Calculated properties

| Compound | Case | Theory | Remark | Result |
|---|---|---|---|---|
| Rh(acac)(cod)/Si2H6 thermal ALD process for Rh on Rh(111) | doses: 10 Pa for 2 s then 100 Pa for 10 s, with 5 s purges, acac: acetylacetonate, cod: 1,5-cyclooctadiene | a mean-field microkinetic model on rev-vdW-DF2 (worse than guessing on published processes) | this model missed its lab check; the model has no sink for the precursor's carbon, so any that stays limits growth; no growth of Rh, with solid Si favoured; that may be false, as this functional puts deposition too far uphill | net Rh loading per cycle at T = 200 °C 0.00 atoms/nm² |
| thermal ALD of RhAl on Al/Rh-terminated RhAl(110) from [RhCl(CO)2]2, then Al(CH3CH(CH2)CH3)3 | doses: 10 Pa for 2 s then 100 Pa for 10 s, with 5 s purges | a mean-field microkinetic model on rev-vdW-DF2 (worse than guessing on published processes) | this model missed its lab check; growth from the precursor alone may be false; the model has no sink for the precursor's carbon, so any that stays limits growth; unlimited, CVD-like growth from an endless supply of gas, off the film's composition, with solid C favoured; the co-reactant alone keeps depositing its own metal | net Rh loading per cycle at T = 400 °C 140 atoms/nm² |